Computed values

- tetragonal Ca₄LaAg₅ (P4/mmm): DFT (r2SCAN) shortest Ca–Ag bond length 3.19 Å, shortest La–Ag bond length 3.27 Å
- tetragonal La₁₀Se₁₉ (P4₂/n): hybrid DFT (HSE06) calculated band gap E_g 1.05 eV
- rhombohedral Mg₂Pt₃Si (R3̄m): DFT (r2SCAN) calculated band gap E_g 0.00 eV
- tetragonal Ca₂Pt₄AuSi₃ (P4̄m2): DFT (r2SCAN) interband contribution to ε_2 at 3 eV 8.2, interband contribution to ε_2 at 5 eV 6.0
- ScCo8 (I4/mmm): DFT (r2SCAN) lightness in the CIE L*a*b* color space 81, CIE 1976 a* coordinate 1, yellowness (b*) 1, chroma in the CIE L*a*b* colour space 2
- orthorhombic Ba₄Al₃Ge (Pmm2): DFT (r2SCAN) shortest Al–Al distance 2.69 Å, shortest Al–Ge bond length 2.71 Å, shortest Ba–Al bond length 3.51 Å
- Mg2Rh4Zn2B (I4/mmm): DFT (r2SCAN) free-carrier plasma energy without interband screening 4.45 eV, energy of the lowest plasmon mode 16.27 eV, quasi-static Q_LSPR (−ε_1/ε_2) at 633 nm 0.42, solar absorptivity of the opaque material 39 %, visible light transmittance of a 10 nm film 38 %, hyperbolic spectral bandwidth Δ(ħω) 0.00 eV
- SrAgIn2 (R3m): DFT (r2SCAN) hyperbolic spectral bandwidth Δ(ħω) 0.00 eV, mean imaginary part of the interband dielectric function from 800 to 2500 nm 24
- orthorhombic Ca₂Au₃Ga (Pmm2): DFT (r2SCAN) V_zz at the Ga nucleus 12.7 ×10²¹ V/m², EFG asymmetry parameter η at the Ga site 0.09, unsigned quadrupole coupling constant (QCC) of Ga 52.7 MHz, maximum gallium nuclear quadrupole resonance (NQR) frequency 26.4 MHz
- rhombohedral K₂LiAl₃F₁₂ (R3̄m): DFT (r2SCAN) mean atoms-in-molecules (AIM) charge on K 0.93 e, mean atoms-in-molecules (AIM) charge on Li 0.93 e, mean atoms-in-molecules (AIM) charge on Al 2.64 e, mean atoms-in-molecules (AIM) charge on F -0.89 e
- rhombohedral Mg₄Mn₉O₁₃ (R3m): r2SCAN+U mean atoms-in-molecules (AIM) charge on Mg 1.75 e, mean atoms-in-molecules (AIM) charge on Mn 1.48 e, mean atoms-in-molecules (AIM) charge on O -1.56 e
- tetragonal Ti₂CrSi₂ (P4/mbm): DFT (r2SCAN) mean imaginary part of the interband dielectric function from 800 to 2500 nm 33
- orthorhombic Ag₂HgSnSe₂S₂ (Fmm2): r2SCAN+rVV10 lightness in the CIE L*a*b* color space 58, CIE 1976 a* coordinate -1, yellowness (b*) 3, chroma in the CIE L*a*b* colour space 3
- tetragonal UCo₂Si₂ (I4/mmm): DFT (r2SCAN) U atomic magnetic moment μ(U) 2.07 μB, Co atomic magnetic moment μ(Co) -1.06 μB
- monoclinic U₂Ru₃Si₅ (C2/c): DFT (r2SCAN) density 9.30 g/cc
- triclinic C₂₂H₂₀N₂O₁₈U₂ (P1̄): hybrid DFT (HSE06) calculated E_g (direct) 3.34 eV, calculated band gap including spin-orbit coupling 3.27 eV, calculated min. direct gap (incl. SOC) 3.32 eV